Calculated properties

Formula	Symmetry	System	Method	Remark	Result
Zr<sub>2</sub>PbSrO<sub>6</sub>	I-42m	under biaxial strain of +1.5% in the (001) plane	DFT (PBEsol)	-	wavenumber of the lowest-lying optical phonon at the Brillouin zone centre (negative if imaginary) -105.9 1/cm
HfTa2NbC4	I4/mmm	+0.75% biaxial strain in the (110) plane	DFT (PBEsol)	-	D(E) averaged from about 0.2 eV below to about 0.2 eV above E<sub>F</sub> 0.291 states/eV per atom; E<sub>strain</sub> 2.534 meV per atom; mean in-plane stress σ<sub>∥</sub> (positive = tensile) 4.998 GPa
Mo<sub>2</sub>SSe<sub>3</sub>	-	2D form	DFT (r2SCAN)	-	theoretical bandgap 1.71 eV
KYNiO3	Imm2	-	DFT (PBEsol)	-	mass per unit volume 5.128 g/cm^3; mean NN distance 2.021 Å; lattice parameter along the a axis 3.441 Å; lattice parameter b 3.728 Å; c-axis lattice parameter 11.85 Å; mean distance d<sub>avg</sub> of the 4 nearest atoms from the Ni site 1.890 Å
NaBeSb	P63/mmc	-0.8% biaxial strain in the (0001) plane	DFT (r2SCAN)	-	wavenumber of the lowest-lying optical phonon at the Brillouin zone centre (negative if imaginary) 49.99 1/cm
CuAg<sub>2</sub>Mo<sub>2</sub>	I4mm	-	DFT (r2SCAN)	-	D(E) averaged from about 0.2 eV below to about 0.2 eV above E<sub>F</sub> 0.706 states/eV per atom
GeSi<sub>2</sub>	P-3m1	under biaxial strain of +1% in the (0001) plane	DFT (r2SCAN)	without LO-TO splitting	highest optical phonon frequency at Γ 495 1/cm
ScGaLu<sub>2</sub>O<sub>6</sub>	P-6m2	uniaxial strain ε = +4.5% along [1-100]	DFT (LDA)	-	mean atomic volume 12.3 Å³ per atom
CuSnCaO<sub>3</sub>	P4mm	-	DFT (r2SCAN)	-	D(E) averaged from about 0.4 eV below to about 0.4 eV above E<sub>F</sub> 0.285 states/eV per atom
A-type scandia	-	-	DFT (PBEsol)	-	wavenumber of the lowest-lying optical phonon at the Brillouin zone centre (negative if imaginary) 186.9 1/cm
Pb2SnTiO6	P4mm	at 12 GPa	DFT (PBEsol)	-	dilatation ΔV/V -6.836 %
ZnCuPCl	-	2D form	DFT (PBEsol)	doubtful	work function 5.21 eV
Cd<sub>3</sub>MgS<sub>2</sub>Se<sub>2</sub>	Cm	under biaxial strain of -3% in the (001) plane	DFT (PBEsol)	-	longest S bond length in the first coordination shell 2.556 Å; strain perpendicular to the (001) plane 3.821 %
Hg<sub>3</sub>Se<sub>2</sub>Te	P3m1	lattice parameters set to Cd<sub>3</sub>Se<sub>2</sub>Te values	DFT (PBEsol)	-	theoretical bandgap 0.00 eV
SnHfMg<sub>4</sub>Si<sub>2</sub>N<sub>8</sub>	P1	-	revTPSS	doubtful	m<sub>h</sub>* (harmonic average over directions) 2.494 m_0
hexagonal close-packed ruthenium metal	-	under biaxial strain of -1.6% in the (10-10) plane	PW91	-	wavenumber of the lowest-lying optical phonon at the Brillouin zone centre (negative if imaginary) 200.9 1/cm